Calculated properties

formula	case	theory	remark	vacuum-aligned highest occupied eigenvalue of the initial slab [eV]	slab LUMO energy relative to vacuum before the reaction step [eV]	position of the slab's highest filled level on the vacuum scale following the reaction and release of any volatile product [eV]
Si(100)-(2×1), with one NH2 and one H on each dimer, and every NH2 on the same side of the row	reaction N-H* + GaMe3 → N-GaMe2* + CH4 (first ligand exchange), 1.18 nm² cell	r²SCAN+rVV10	its k-points omit Γ, so the gap may be too wide	-4.53	-3.01	-4.77